Calculated properties

We ran PBEsol+D3 on Ag$_2$KPS$_4$ in #121 (at 6 GPa) (remark: doubtful) and found that its electron effective mass is 0.81 electron masses.
We ran r2SCAN on In2AlN3 in C2/m and found that its electron effective mass is 0.17 electron masses.
When SnC$_2$Si$_9$ in #143 (+2% biaxial strain in the (0001) plane, other dimensions held) is calculated with GFN1-xTB (tight binding) (remark: doubtful), the electron effective mass is 0.53 electron masses.
We ran r2SCAN on YAlBN3 in P3m1 and found that its electron effective mass is 0.26 electron masses.
When GeC$_3$O$_8$ in #5 (+4.5% biaxial strain in the (001) plane, other dimensions held) is calculated with optB88-vdW, the electron effective mass is 0.91 electron masses.
We ran PBEsol on indium gallium aluminum phosphide (In$_2$Ga$_2$Al$_3$P$_7$) in #119 (-2% uniaxial strain along [001]) and found that its electron effective mass is 0.33 electron masses.
When tungsten molybdenum oxide (WMoO$_6$) in #4 (-2.25% uniaxial strain along [010]) is calculated with PBE (remark: doubtful), the electron effective mass is 0.64 electron masses.
When demicheleite-(Br) (BiSBr) in #62 (+3% biaxial strain in the (100) plane) is calculated with GLLB-SC, the electron effective mass is 0.54 electron masses.
We ran LDA on a two-dimensional (2D) nanosheet of Sc$_6$SSe$_4$Te$_4$ (remark: doubtful) and found that its electron effective mass is 0.58 electron masses.
When Sc3In2GaN6 in C2/m is calculated with LDA, the electron effective mass is 0.23 electron masses.
We ran PBEsol on hafnium tin oxide (HfSn$_3$O$_8$) in #10 (+1.2% biaxial strain in the (001) plane) and found that its electron effective mass is 0.24 electron masses.
We ran r2SCAN on BiCuSeO in P4/nmm (-2% biaxial strain in the (110) plane) (remark: doubtful) and found that its electron effective mass is 0.21 electron masses.
When strontium calcium hafnium oxide (Sr$_2$CaHf$_2$O$_7$) in #107 is calculated with PBE+U, the electron effective mass is 0.52 electron masses.
When SnHf$_2$SiO$_8$ in #119 (+1.2% uniaxial strain along [110]) is calculated with PBE, the electron effective mass is 0.55 electron masses.
When yttrium scandium gallium nitride (YSc$_2$Ga$_2$N$_5$) in #44 is calculated with r2SCAN, the electron effective mass is 0.36 electron masses.
We ran PBEsol on tungsten molybdenum telluride (W$_3$MoTe$_8$) in #187 (-1.2% uniaxial strain along [11-20]) (remark: doubtful) and found that its electron effective mass is 0.44 electron masses.